freestanding (100)-oriented antipolar Pbca ZrO2 thin film with a thickness of 6 cation layers, planes indexed using lattice constants 10.1, 5.3, 5.1 Å, after adsorption of 2 HCl on each face of the 27 Å² cell / r2SCAN+rVV10 (remark: not checked against measurements; sensitive to the arrangement of H; the k-mesh can miss a band edge) / ionisation energy (mean of both faces): 8.09 eV / electron affinity (mean of both faces): 4.42 eV / calculated band gap (counting any surface states): 3.67 eV
unsupported ultrathin film of rutile-phase TiO2 (P42/mnm) consisting of 16 cation planes parallel to (001), clean surface / one-shot HSE06 on r2SCAN+rVV10 orbitals and geometries (remark: not checked against measurements; the k-mesh can miss a band edge) / ionisation energy (mean of both faces): 6.79 eV
freestanding (001)-oriented antipolar Pbca Hf0.5Zr0.5O2 thin film with a thickness of 2 cation layers, orientation given in the axes of a 10.0 × 5.2 × 5.1 Å cell, Hf planes alternating with Zr planes, both faces clean / r2SCAN+rVV10 (remark: not checked against measurements; the film left that phase as it relaxed, and what it became depends on the search; the k-mesh can miss a band edge) / ionisation energy (face with the higher vacuum level): 7.78 eV / ionisation energy (face with the lower vacuum level): 7.13 eV / electron affinity (face with the higher vacuum level): 3.54 eV / electron affinity (face with the lower vacuum level): 2.89 eV / calculated band gap (counting any surface states): 4.24 eV
free-standing (011) slab of monoclinic (P21/c) HfO2 with 8 cation layers, H2O coverage of 4 per 37 Å² on each side / one-shot HSE06 on r2SCAN+rVV10 orbitals and geometries (remark: not checked against measurements; some molecules are loosely bound and turn easily; sensitive to the arrangement of H; the k-mesh can miss a band edge) / ionisation energy (mean of both faces): 5.99 eV
unsupported ultrathin film of rutile-phase SnO2 (P42/mnm) consisting of 4 cation planes parallel to (101), clean surface / one-shot HSE06 on r2SCAN+rVV10 orbitals and geometries (remark: not checked against measurements; the k-mesh can miss a band edge) / ionisation energy (mean of both faces): 8.39 eV
freestanding (100)-oriented ZrO2 thin film 6 cation layers thick, cut from the ferroelectric orthorhombic Pca2_1 phase, polar axis c, 1×2 cell, bare, doped with 1 Al for Zr and 1 interstitial H per 51 Å² cell, dopants in the middle layers / one-shot HSE06 on r2SCAN+rVV10 orbitals and geometries (remark: not checked against measurements; the doped film is only metastable; the k-mesh can miss a band edge) / ionisation energy (face with the higher vacuum level): 8.35 eV / ionisation energy (face with the lower vacuum level): 8.28 eV / electron affinity (face with the higher vacuum level): 3.13 eV / electron affinity (face with the lower vacuum level): 3.06 eV / calculated band gap (counting any surface states): 5.22 eV